Calculations on Sc₄IrPd₂Ag (R-3m) with r2SCAN meta-GGA yield a principal EFG component Vzz at the Pd site of -1.95 ×10²¹ V/m², an electric field gradient asymmetry η at the palladium nucleus of 0.00, a magnitude of the Pd quadrupole coupling constant of 31.1 MHz, a highest Pd NQR frequency of 9.33 MHz, a principal EFG component Vzz at the Ag site of -1.32 ×10²¹ V/m² and an electric field gradient asymmetry η at the silver nucleus of 0.00.

Calculations on LiGe₂VO₆ (P2₁/c) with r²SCAN+U yield a principal EFG component Vzz at the Li site of 0.05 ×10²¹ V/m², an electric field gradient asymmetry η at the lithium nucleus of 0.67, a magnitude of the Li quadrupole coupling constant of 0.049 MHz, a highest Li NQR frequency of 0.026 MHz, a principal EFG component Vzz at the V site of -7.74 ×10²¹ V/m² and an electric field gradient asymmetry η at the vanadium nucleus of 0.14.

With r2SCAN meta-GGA, we obtain for CaLa₂MgRu (P4/mmm) a principal EFG component Vzz at the Ca site of -1.00 ×10²¹ V/m², an electric field gradient asymmetry η at the calcium nucleus of 0.00, a magnitude of the Ca quadrupole coupling constant of 0.982 MHz, a highest Ca NQR frequency of 0.210 MHz, a principal EFG component Vzz at the La site of 9.62 ×10²¹ V/m² and an electric field gradient asymmetry η at the lanthanum nucleus of 0.61.

With r2SCAN meta-GGA, we obtain for Cs4Au2O (C2/m) a principal EFG component Vzz at the O site of -0.35 ×10²¹ V/m², an electric field gradient asymmetry η at the oxygen nucleus of 0.13, a magnitude of the O quadrupole coupling constant of 0.217 MHz and a highest O NQR frequency of 0.065 MHz.